Calculated properties

1. Fe4MnSi3 in Amm2: DFT-PBE unit-cell parameter a 4.681 Å, lattice parameter b 11.62 Å, cell parameter along the c axis 6.790 Å
2. TiV$_{2}$HfO$_{8}$ in Pm, no. 6, at 8 GPa: DFT-r2SCAN unit-cell parameter a 4.512 Å, lattice parameter b 3.029 Å, cell parameter along the c axis 9.064 Å, D$_{calc}$ 6.117 g/cc, mean NN distance 1.889 Å, average of the 6 shortest interatomic distances from the V site 1.928 Å
3. titanium monosilicide (TiSi) in Cmmm, no. 65: DFT-PBE unit-cell parameter a 3.645 Å, lattice parameter b 4.231 Å, cell parameter along the c axis 3.802 Å, D$_{calc}$ 4.302 g/cc, mean NN distance 2.634 Å, minimum first-shell coordination distance d$_{min}$ of Ti 2.634 Å; vs expt.: TiSi (FeB type, Pnma): density = 4.34 g/cm³
4. TlYBr$_{4}$ in Cmmm, no. 65, uniaxial strain ε = +2.25% along [001]: DFT-PBEsol unit-cell parameter a 10.13 Å, lattice parameter b 10.38 Å, cell parameter along the c axis 4.319 Å, D$_{calc}$ 4.479 g/cc, mean NN distance 2.837 Å, minimum first-shell coordination distance d$_{min}$ of Br 2.716 Å
5. ZnCdSe$_{2}$ in P3m1, no. 156, (0001) in-plane biaxial strain of +0.5%: DFT-PBEsol unit-cell parameter a 4.149 Å, cell parameter along the c axis 6.813 Å, D$_{calc}$ 5.488 g/cc, mean NN distance 2.497 Å, minimum first-shell coordination distance d$_{min}$ of Se 2.441 Å, distance from selenium to the furthest atom in its first coordination sphere 2.630 Å
6. ZnMg$_{3}$Cd$_{4}$Te$_{8}$ in I$\bar{4}$m2, no. 119, at 1.5 GPa: DFT-PBEsol unit-cell parameter a 9.000 Å, cell parameter along the c axis 12.62 Å, D$_{calc}$ 5.227 g/cc, mean NN distance 2.713 Å, minimum first-shell coordination distance d$_{min}$ of Zn 2.636 Å, distance from zinc to the furthest atom in its first coordination sphere 2.636 Å
7. Ni$_{2}$Co$_{2}$Fe$_{3}$Mn in Fmmm, no. 69, (001) in-plane biaxial strain of -1%: DFT-PBE unit-cell parameter a 6.103 Å, lattice parameter b 7.696 Å, cell parameter along the c axis 7.904 Å, D$_{calc}$ 8.189 g/cc, mean NN distance 2.456 Å, minimum first-shell coordination distance d$_{min}$ of Ni 2.456 Å
8. Al8As7Sb in Pm, -2.4% uniaxial strain along [010]: DFT-r2SCAN unit-cell parameter a 9.726 Å, lattice parameter b 3.951 Å, cell parameter along the c axis 9.726 Å, D$_{calc}$ 3.836 g/cc, mean NN distance 2.457 Å, minimum first-shell coordination distance d$_{min}$ of Sb 2.584 Å
9. AlNiCoTi in P4mm, no. 99: DFT-PBEsol unit-cell parameter a 2.921 Å, cell parameter along the c axis 5.751 Å, D$_{calc}$ 6.515 g/cc, mean NN distance 2.488 Å
10. Si$_{4}$C$_{3}$Ge in Amm2, no. 38, uniaxial strain ε = -2% along [001]: DFT-r2SCAN unit-cell parameter a 3.223 Å, lattice parameter b 6.703 Å, cell parameter along the c axis 9.251 Å, D$_{calc}$ 3.673 g/cc, mean NN distance 1.953 Å, minimum first-shell coordination distance d$_{min}$ of Ge 2.209 Å
11. NbTiN$_{2}$ in P$\bar{6}$m2, no. 187: DFT-PBEsol unit-cell parameter a 2.937 Å, cell parameter along the c axis 5.297 Å, D$_{calc}$ 7.083 g/cc, mean NN distance 2.144 Å
12. tin ditelluride (SnTe$_{2}$) in Fd$\bar{3}$m, no. 227: DFT (LDA) unit-cell parameter a 11.24 Å, D$_{calc}$ 6.999 g/cc, mean NN distance 2.959 Å
13. Sn$_{2}$STe in Cm, no. 8: DFT-PBEsol unit-cell parameter a 7.383 Å, lattice parameter b 4.262 Å, cell parameter along the c axis 7.317 Å, D$_{calc}$ 6.082 g/cc, mean NN distance 2.943 Å, lattice parameter β (conventional cell) 109.6 °
14. ReTaSe$_{4}$ in P$\bar{6}$m2, no. 187, at 1 GPa: PBE+D3(BJ) unit-cell parameter a 3.370 Å, cell parameter along the c axis 12.16 Å, D$_{calc}$ 9.485 g/cc, mean NN distance 2.549 Å, minimum first-shell coordination distance d$_{min}$ of Se 2.518 Å, distance from selenium to the furthest atom in its first coordination sphere 2.581 Å
15. GaIn$_{3}$Se$_{4}$ in P3m1, no. 156: PBE+D3(BJ) unit-cell parameter a 3.967 Å, cell parameter along the c axis 16.45 Å, D$_{calc}$ 5.410 g/cc, mean NN distance 2.617 Å
16. Sn$_{2}$SeTe in R$\bar{3}$m, no. 166: DFT-PBE unit-cell parameter a 4.410 Å, cell parameter along the c axis 21.55 Å, D$_{calc}$ 6.093 g/cc, mean NN distance 3.083 Å, minimum first-shell coordination distance d$_{min}$ of Te 3.186 Å, distance from tellurium to the furthest atom in its first coordination sphere 3.186 Å
17. gray selenium (Se), uniaxial strain ε = -2.25% along [11$\bar{2}$0]: PBE+D3(BJ) unit-cell parameter a 4.058 Å, cell parameter along the c axis 5.156 Å, D$_{calc}$ 5.431 g/cc, mean NN distance 2.447 Å, minimum first-shell coordination distance d$_{min}$ of Se 2.444 Å, distance from selenium to the furthest atom in its first coordination sphere 2.451 Å; vs expt.: unstrained Se (grey, hexagonal (A8), P3121): a = 4.364, c = 4.959 Å (293 K); unstrained Se (hexagonal chains, P3121): density = 4.81 g/cm³ (298 K)
18. PbCaFeNbO6 in F-43m: DFT-PBE unit-cell parameter a 7.996 Å, D$_{calc}$ 6.391 g/cc, mean NN distance 2.154 Å
19. WTiO$_{5}$ in Cc, no. 9, (100) in-plane biaxial strain of +0.8%: DFT-PBE unit-cell parameter a 12.55 Å, lattice parameter b 4.931 Å, cell parameter along the c axis 5.562 Å, D$_{calc}$ 6.195 g/cc, mean NN distance 1.819 Å, minimum first-shell coordination distance d$_{min}$ of W 1.778 Å
20. GeSi$_{3}$ in P$\bar{4}$m2, no. 115: DFT-PBEsol unit-cell parameter a 3.880 Å, cell parameter along the c axis 5.484 Å, D$_{calc}$ 3.155 g/cc, mean NN distance 2.368 Å
21. InNi$_{6}$As in P4/mmm, no. 123, (001) in-plane biaxial strain of -0.5%: DFT-PBE unit-cell parameter a 3.653 Å, cell parameter along the c axis 7.348 Å, D$_{calc}$ 9.176 g/cc, mean NN distance 2.528 Å, minimum first-shell coordination distance d$_{min}$ of In 2.583 Å, distance from indium to the furthest atom in its first coordination sphere 2.674 Å
22. NiCo$_{2}$RuSi$_{8}$ in P4/mmm, no. 123, at 4 GPa: DFT-PBEsol unit-cell parameter a 5.319 Å, cell parameter along the c axis 5.476 Å, D$_{calc}$ 5.385 g/cc, mean NN distance 2.302 Å
23. Ge3SiC2 in P3m1: rev-vdW-DF2 unit-cell parameter a 3.114 Å, cell parameter along the c axis 11.05 Å, D$_{calc}$ 4.831 g/cc, mean NN distance 2.027 Å
24. MoTaS$_{4}$ in P$\bar{6}$m2, no. 187: rev-vdW-DF2 unit-cell parameter a 3.246 Å, cell parameter along the c axis 12.25 Å, D$_{calc}$ 6.021 g/cc, mean NN distance 2.443 Å